| compound | symmetry | case | method | remark | result |
|---|---|---|---|---|---|
| ordered GaTe<sub>0.375</sub>Se<sub>0.625</sub> | #8 | - | r²SCAN+D3(BJ) | - | formation energy -0.56 eV/atom |
| MoSi2-type Au<sub>2</sub>Al(101) surface | - | 15.6 Å thick film | HSE06 | - | work function 4.72 eV |
| silver cadmium gallium oxide (AgCd<sub>2</sub>GaO<sub>4</sub>) | #121 | (100) surface, 5.1 Å thick film | SevenNet-l3i5 (machine-learned potential) | - | surface energy 1.02 J/m2 |
| gold cobalt sulfide (AuCoS<sub>2</sub>) | #194 | - | DD-RSH-CAM | - | calculated widest gap near the Fermi level 1.710 eV; calculated gap between filled and empty levels 1.710 eV |
| intermetallic TiMo<sub>7</sub> | #10 | neutral Mo vacancy (site 2 of 4), 32-site supercell, μ_Mo at the Mo-rich limit | HSE06 | doubtful: it includes the strain energy of another functional's geometry | formation energy 4.24 eV |
| Sc7Ga3N2 | Cmmm | neutral Ga interstitial, 24-atom cell, from the pure elements | PBEsol | - | formation energy 1.11 eV |
| Rh<sub>2</sub>AsBi(010) surface | #14 | 9.8 Å thick film | HSE06 | - | density of states within about 0.2 eV of the Fermi level 0.194 states/eV per atom |
| intermetallic CaMg<sub>3</sub>Al<sub>8</sub> | #156 | Sn replacing Al (site 4 of 4), substitution level 1/24 | HSE06 | doubtful: it includes the strain energy of another functional's geometry | substitution energy 0.28 eV |